reaction Ni(tmeda)Cl* → Ni(tmeda)* + Cl* on Ni/Si-terminated NiSi(010) (axes b < a < c), tmeda: tetramethylethylenediamine by rev-vdW-DF2 (remark: this method missed its lab check; only an estimate, as no saddle converged) => intrinsic activation energy of the surface step, from the adsorbed reactant 0.23 eV
gaseous BMe(OtBu), name: (tert-butoxo)(methyl)boron by binary-encounter-Bethe (BEB) theory on G0W0 levels//ωB97X-D3(BJ) (remark: not checked against measurements) => electron-impact TICS at 50 eV 17.3 Å², electron-impact TICS at 70 eV 18.4 Å², electron-impact TICS at 100 eV 17.9 Å², electron-impact TICS at 200 eV 14.2 Å², electron-impact TICS at 500 eV 8.34 Å², electron-impact TICS at 1000 eV 5.06 Å²
diffusion of the pair of substitutional Cl and a vacancy on Si sites along the (112)[1-10] symmetric tilt grain boundary in C11b WSi2 by r2SCAN (remark: not checked against measurements) => defect segregation energy with respect to bulk WSi2 (negative = bound) -2.42 eV
Ir(111), with a quarter layer of O in fcc hollows (2×2), S atom (bonded to O and 2 Cl, and to Ir of the surface) of intact adsorbed SOCl2, coverage 0.98 per nm² by PBEsol ΔSCF on r2SCAN+rVV10 geometries (remark: not checked against measurements; at best metastable, as a reacted form is lower) => EB(S 2p3/2) + φ(adsorbate-free surface) − EB(S 2p3/2 of gaseous SOCl2, site bonded to O and 2 Cl) -2.82 eV
bare tetragonal SrTiO3(001), TiO2-ended, ordered monolayer of the thiol C4H10S (R-SH → RS* + H*, R = butyl, H* on a surface anion), 4.95 molecules per nm², 3 per cell by optB88-vdW on rev-vdW-DF2 geometries (remark: not checked against measurements; protons moved, so the layer isn't quite the equation's product) => per-molecule reaction energy ΔEr (from the uncoated surface and gaseous reactant, ΔEr < 0 favorable) -1.52 eV
reaction Ru(chd)(CO)3* → Ru(chd)(CO)2* + CO* on Ru(10-15) precovered with 5.9 O per nm², 1.69 nm² cell, chd: 1,3-cyclohexadiene by harmonic transition-state theory on rev-vdW-DF2 (remark: this method missed its lab check on clean surfaces' barriers; the layer rearranges into a higher form than its reference, and a lower one may exist; the search may have missed a lower arrangement of the layer; may be too fast, as any rise to the separated fragments isn't counted) => log10 γ (reaction probability per gas-phase collision with the surface, no blocking by the layer, 300 °C) 0.0
monoclinic HfO2(001) sandwiched between TiN(111) electrodes, O atom (bonded to 4 Hf at 2.09 to 2.29 Å; 2.4 Å from the defect's centre; 3.8 Å into the monoclinic HfO2(001) from the electrode's outer plane) at an O vacancy (4.5 Å into the monoclinic HfO2(001) from the electrode's outer plane) in a stack by r2SCAN (remark: one small model of the interface) => Bader charge on O in the ground state -1.43 e
(101)-oriented alpha-cristobalite SiO2 with 4.9 Q3 Si-OH surface sites per nm², band of the antisymmetric Si-C stretch of CH3 bonded to Si (mixed with the rock of CH3 bonded to Si; skeletal bend at Si bonded to two C and two O; one mode per cell) at the reacting site after the step O-H* + SiMe3(OMe) → O-SiMe2(OMe)* + CH4, 1.6 nm² cell by rev-vdW-DF2 (remark: not checked against measurements; the product may have lower forms) => IR intensity per cell with the field normal to the surface 5.4 km/mol
the gas-phase protolysis Ru(EtCp)(dmpd) + HCOOH → Ru(HCOO)(dmpd) + EtCpH, EtCpH: 1-ethylcyclopentadiene, dmpd: 2,4-dimethylpentadienyl by transition-state theory with Eckart tunneling on ωB97M-V//ωB97X-D3(BJ) (remark: this method missed its lab check on rates) => log₁₀ of the rate coefficient in cm³ molecule⁻¹ s⁻¹ at 100 °C in the high-pressure limit -37.5, log₁₀ of the rate coefficient in cm³ molecule⁻¹ s⁻¹ at 200 °C in the high-pressure limit -32.7, log₁₀ of the rate coefficient in cm³ molecule⁻¹ s⁻¹ at 300 °C in the high-pressure limit -29.5, log₁₀ of the rate coefficient in cm³ molecule⁻¹ s⁻¹ at 400 °C in the high-pressure limit -27.3
slab model of the orthorhombic Pca21 HfO2 (100) surface (free-standing, 6 cation layers), polar axis c, 1×2 cell, bare, doped with 1 Mg for Hf and 1 O vacancy per 51 Å² cell, dopants in the middle layers by r2SCAN+rVV10 (remark: not checked against measurements; the doped film is only metastable; the k-mesh can miss a band edge) => IE (higher-E_vac face) 7.67 eV, ionization potential (IP) at the face with the lower vacuum level 7.44 eV, electron affinity Eea of the termination with the higher vacuum energy 3.64 eV, depth of the conduction band minimum below the lower of the two surface vacuum levels 3.41 eV, calculated bandgap (counting any surface states) 4.0 eV
amorphous SiO2 capacitor with TaN(001) electrodes and 4.0 excess O atoms per nm², Si atom (bonded to 3 O at 1.63 to 1.65 Å and 1 N at 1.69 Å; bonded to the added N; 2.9 Å into the amorphous SiO2 from the electrode's outer plane) at interstitial N (2.0 Å into the amorphous SiO2 from the electrode's outer plane) in a stack by r2SCAN ΔSCF (remark: atoms' shifts narrowly missed their lab check; one small model of the interface; atoms move off their sites; the shift's zero is unsure by a few tenths of an eV; the frozen core made Si's shifts 12% too large in test molecules) => Si 2p CLS vs. the mean BE 3–5.5 Å from the metal in defect-free a-SiO2 -1.56 eV
S-substituted InSb (F-43m, 3.12% S occupancy on the Sb site, 4.5×10²⁰ cm⁻³), periodic array of neutral dopants, at the undoped r2SCAN+rVV10 lattice, no spin-orbit coupling by HSE06 on r2SCAN geometries (remark: not checked against measurements; the sampled k-points may miss some valleys) => Fermi level referenced to the CBM in the charged, jellium-compensated undoped cell with as many conduction electrons 0.973 eV
amorphous Ga-Zn mixed oxide with a molar Ga-to-Zn ratio of 1:1, Zn atom (with a share of the trapped electrons; neighbours O at 1.96, 2.01 and 2.13 Å; nearest metal Zn at 2.41 Å; 2.05 Å from the defect) at an O vacancy with one H 2.2 Å away (charge -1; as H on metal; the missing O was bonded to 1 Ga and 3 Zn; the metals nearest to the vacant site are Zn at 1.5 Å, Zn at 1.9 Å, Zn at 2.1 Å, Ga at 2.3 Å and Ga at 3.4 Å) by HSE06 on r2SCAN geometries (remark: such values missed their lab check; a learned potential made the glass; the structure isn't a minimum in HSE06; metals trap two of the electrons) => ⁶⁷Zn quadrupolar coupling constant C_Q -19.3 MHz, asymmetry parameter of the nuclear quadrupole interaction 0.66
substitutional P on the Ru site in amorphous Ru50Ta50, mean over sites by PBEsol on r2SCAN geometries (remark: not checked against measurements; a learned potential made the glass; only 2 sites gave a value; sites were chosen for an easy hop of the host's atom) => defect-pair binding energy with a neighbouring V_Ru (positive: attractive, negative: repulsive) 0.13 eV, hopping barrier to a neighbouring vacant Ru site 0.67 eV
indium gallium zinc oxide (ZnInGaO4) (space group R3m), lead on the indium site (PbIn), ordered model, charge +1, no free-carrier scattering, 1e20 defects/cm³, averaged over directions by r2SCAN + T-matrix and Boltzmann transport (remark: this method missed its lab check on dopants that give free carriers; the defect's scattering is probably a little low; the real, disordered material conducts heat much less well) => phonon thermal conductivity kph at 300 K for a Casimir length of 20 nm 5.32 W/m·K, phonon thermal conductivity kph at 300 K for a Casimir length of 100 nm 9.14 W/m·K, phonon thermal conductivity kph at 300 K for a Casimir length of 1000 nm 15.0 W/m·K
Si-substituted AlSb (F-43m, 3.12% Si occupancy on the Sb site, 5.4×10²⁰ cm⁻³), periodic array of neutral dopants, at the undoped r2SCAN+rVV10 lattice, no spin-orbit coupling by HSE06 on r2SCAN geometries (remark: not checked against measurements) => depth of the Fermi level below the VBM (pristine host, same hole density, compensating jellium) 0.180 eV
amorphous In-Ga mixed oxide with a molar In-to-Ga ratio of 1:1, O atom (neighbours Ga at 1.87 Å (which has 5 O), Ga at 2.11 Å (3 O), In at 2.23 Å (6 O), In at 2.30 Å (5 O); 2.84 Å from the defect) at an O vacancy holding one H (charge -1; as H on metal; the missing O was bonded to 3 In and 1 Ga; nearest metals Ga at 1.9 Å, In at 2.4 Å, In at 2.6 Å, In at 2.7 Å and In at 3.1 Å) by HSE06 ΔSCF on r2SCAN geometries (remark: not checked against measurements; a learned potential made the glass; it may ionize in a larger cell; metals trap two of the electrons, and in HSE06 such forms are almost never as stable as charge +1; includes a lasting rearrangement of the glass; without the cell's charged background, about 0.2 eV higher per unit of positive charge) => core-electron binding energy shift ΔCEBE of O 1s from the O mean in the defect-free film 0.30 eV
clean (0001) face of Al2O3 in the alpha phase, surface Al atom (bonded to 3 O, and to C and Co of the adsorbate; 0.5 Å above the adsorbate-free surface's top heavy atom) beside intact adsorbed dicobalt hexacarbonyl tert-butylacetylene, coverage 0.73 per nm² by PBEsol ΔSCF on r2SCAN+rVV10 geometries (remark: its lab check passed, but had no case like this; its calibration, in a metal, may not carry over; a bond of the surface opens) => EB(Al 2p3/2) (adsorbate-free surface E_vac = 0, calibrated to one experimental line) 79.08 eV
(Y, Ta):Hf0.5Zr0.5O2, antipolar orthorhombic Pbca, Y/(all cations) = 6.25%, Ta/(all cations) = 6.25%, clamped to the polar phase's (001) plane at 0% biaxial strain, in its own lowest orientation, one quasi-random Hf14Zr14Y2Ta2O64 cell by PBEsol (remark: not checked against measurements) => ΔE vs. polar Pca21 film -12.8 meV per formula unit
rock salt Zn0.67Mg0.33O with Se on 2.08% of the anion sites, stress-free, one quasi-random Zn32Mg16O47Se cell by r2SCAN (remark: the same calculation in HSE06 missed its lab check) => calculated bandgap (counting any defect levels) 2.0 eV
Rh adatoms on Rh(100), 1.16 nm² cell by rev-vdW-DF2 (remark: lies above a mixture of thinner and denser layers in rev-vdW-DF2) => WF at 3.4 per nm² 5.07 eV, average QTAIM (Bader) charge per adsorbate at 3.4 nm⁻² -0.06 e, WF at 5.2 per nm² 5.02 eV, average QTAIM (Bader) charge per adsorbate at 5.2 nm⁻² -0.05 e, WF at 6.9 per nm² 5.12 eV, average QTAIM (Bader) charge per adsorbate at 6.9 nm⁻² -0.05 e
amorphous In-Zn oxide (In:Zn = 1:2), O atom (neighbours Zn at 2.03 Å (which has 4 O), In at 2.09 Å (4 O), In at 2.11 Å (5 O); 2.53 Å from the defect) at an O vacancy holding one H (charge +1; as H on metal; the missing O was bonded to 2 In and 1 Zn; nearest metals Zn at 1.8 Å, In at 2.0 Å, In at 2.3 Å, In at 3.2 Å and Zn at 3.5 Å) by LAK on r2SCAN geometries (remark: such values missed their lab check; a learned potential made the glass; the sign means little, as η is near 1) => ¹⁷O quadrupole coupling constant (C_Q) -5.11 MHz, asymmetry parameter of the nuclear quadrupole interaction 0.94
oxalic acid cleavage of the Ga-N bond in Ga(OH)2(H2O)-NHGa(OH)2(H2O), a cluster model of GaN, in aqueous solution, 3 further explicit waters, etchant at 1 mol/L, a path on which the metal first binds the new group by r2SCAN-D4/SMD//B3LYP-D4 (remark: this method missed its lab check; includes the metal's uptake of water; the metal may hold too few waters; forms with a further bridge, which can be much lower, were left out) => Gibbs free energy of the reactant complex relative to the separated reactants at 25 °C -38.0 kJ/mol, relative Gibbs energy of TS1 (Ga-O bond forming and H transfer, 25 °C, separated reactants taken as zero) -27.6 kJ/mol, free energy of intermediate 1 (bond not yet cleaved, new ligand other than water bound to the metal) at 25 °C with respect to the separated reactants -42.4 kJ/mol, ΔG(separated reactants → transition state 2) for forming the Ga–O bond at 25 °C -39.2 kJ/mol, Gibbs free energy of the second intermediate (bond intact, new non-water ligand on the metal) relative to the separated reactants at 25 °C -85.4 kJ/mol, Gibbs free energy of the product complex relative to the separated reactants at 25 °C -110.3 kJ/mol
rutile germanium dioxide (space group P42/mnm), lanthanum on the germanium site (LaGe) by G0W0@r2SCAN + r2SCAN relaxation energies (remark: less sure for a partly filled d or f shell; the host's gap may be too narrow; not converged with the cell's size; not checked against measurements) => transition level ε(−/0) measured from the VBM 0.84 eV
am-Ga2O3, Ga atom (bonded to 4 O; 3.80 Å from the defect) at interstitial H (charge -1; as H on metal; nearest metals Ga at 1.5 Å, Ga at 2.6 Å, Ga at 3.4 Å, Ga at 3.4 Å and Ga at 3.5 Å) by r2SCAN (remark: such values missed their lab check; a learned potential made the glass; usually not the lowest form at this charge) => ⁷¹Ga C_Q 10.5 MHz, asymmetry parameter of the nuclear quadrupole interaction 0.10
slab model of the orthorhombic Pca21 Hf0.5Zr0.5O2 (100) surface (free-standing, 6 cation layers), polar axis c, Hf and Zr in alternate planes, 1×2 cell, bare, doped with 1 Ba for Hf and 1 O vacancy per 51 Å² cell, dopants in the outermost cation layer at the face with the lower vacuum level before doping by LDA on r2SCAN+rVV10 geometries (remark: the same calculation in r2SCAN+rVV10 missed its lab check) => Ba segregation energy with respect to the film middle (negative = segregation favored) -2.781 eV per Ba
amorphous phase of In-Ga-Zn-O with 5:1:3 cation stoichiometry, In atom (with a share of the trapped electrons; neighbours O at 2.16, 2.23, 2.24, 2.25 and 2.52 Å; nearest metal Zn at 2.75 Å; 2.0 Å from the defect) at an O vacancy (charge 0; the missing O was bonded to 3 In and 1 Zn; nearest metals Zn at 1.7 Å, In at 2.0 Å, In at 2.2 Å, In at 2.8 Å and Zn at 3.0 Å) by HSE06 ΔSCF on r2SCAN geometries (remark: not checked against measurements; a learned potential made the glass; it may ionize in a larger cell) => core-electron binding energy shift ΔCEBE of In 3d from the In mean in the defect-free film -0.69 eV
HfO2 (space group Pca21), Sc on Hf's site next to Ta on Hf's site, charge -1, spin 1/2, about C1 symmetry, nucleus: Hf with 7 O at 2.04 to 2.23 Å, 3.45 Å from the atom with the most spin by DD-PBE0 on HSE06 geometries (remark: hardly checked against measurements for such a metal; the electron may be partly the host's own; the isotropic part lacks core polarization) => ¹⁷⁷Hf Fermi contact hyperfine interaction 18.1 MHz, ¹⁷⁷Hf anisotropic hyperfine parameter b (A∥ = a + 2b) -0.38 MHz
aqueous oxidation of the Si-H bond of SiH3-H by peracetic acid with HF, 3 further explicit waters, etchant at 1 mol/L, its parts already together, one-step oxidation by ωB97M-V/SMD//B3LYP-D4 (remark: this method missed its lab check) => gas-phase electronic term ΔE‡_gas of the Gibbs energy of activation at 25 °C 131.3 kJ/mol, continuum solvation component of the Gibbs free energy barrier at 25 °C -31.3 kJ/mol, zero-point energy contribution to the Gibbs free energy of activation at 25 °C -1.8 kJ/mol, thermal enthalpy contribution to the Gibbs free energy of activation at 25 °C -2.0 kJ/mol, entropy term (-TΔS) of the free energy barrier at 25 °C 43.5 kJ/mol
bulk AlAs (F-43m) in which O substitutes for 6.25% of the As (N_O = 1.4×10²¹ cm⁻³), periodic array of neutral dopants, at the undoped r2SCAN lattice, site symmetry 3m, no spin-orbit coupling by HSE06 on r2SCAN geometries (remark: not checked against measurements) => calculated mean energy of the minority-spin in-gap impurity band above the valence band maximum 2.13 eV, calculated E_min − EV for the minority-spin impurity band in the band gap 1.46 eV, calculated upper edge of the minority-spin impurity band in the gap, measured from the valence band maximum 2.26 eV, minority-spin in-gap impurity band filling 0.0 %, projection of the spin-down (minority) in-gap impurity band onto the O atom 11 %, fraction of the minority-spin in-gap impurity band localized on the nearest neighbors of O 33 %
wurtzite AlN (space group P63mc), Si on Al's site next to a vacancy of N, net spin 0 μB at charge +2 and 1 μB at charge +1 by r2SCAN (remark: the pair isn't bound at some charges; such values missed their lab check) => ΔE_rel at q = +2, initial geometry q = +1 0.86 eV, Huang–Rhys factor on the q = +2 potential energy surface, starting from the q = +1 structure 20, effective vibrational energy ħΩ of the charge +2 state along the +2/+1 configuration coordinate 37 meV, ΔE_rel at q = +1, initial geometry q = +2 0.91 eV, Huang–Rhys factor on the q = +1 potential energy surface, starting from the q = +2 structure 19, effective vibrational energy ħΩ of the charge +1 state along the +2/+1 configuration coordinate 41 meV
amorphous In-Zn mixed oxide with a molar In-to-Zn ratio of 1:1, In atom (bonded to 5 O and 1 H; to 5 O without the defect; 2.16 Å from the defect) at interstitial H (charge -1; as H on metal; nearest metals In at 1.9 Å, Zn at 2.0 Å, In at 2.2 Å, In at 3.0 Å and In at 3.4 Å) by LAK on r2SCAN geometries (remark: such values missed their lab check, which had only other elements; a learned potential made the glass; usually not the lowest form at this charge; includes a lasting rearrangement of the glass) => C_Q (e²qQ/h) of ¹¹⁵In -188 MHz